First-principles data

| Compound | Symmetry | Theory | Volume [Å³ per atom] |
|---|---|---|---|
| CaCr3Li4O12 | I-4, No. 82 | DFT (r2SCAN) | 13.0 |